With r2SCAN, we obtain for diffusion of the pair of substitutional S and a vacancy on Al sites along the (101)[010] symmetric tilt grain boundary in θ-CuAl2 (remark: not checked against measurements; a lower structure of the clean boundary exists) a segregation energy from the same defect in bulk CuAl2 (negative if bound) of -0.54 eV.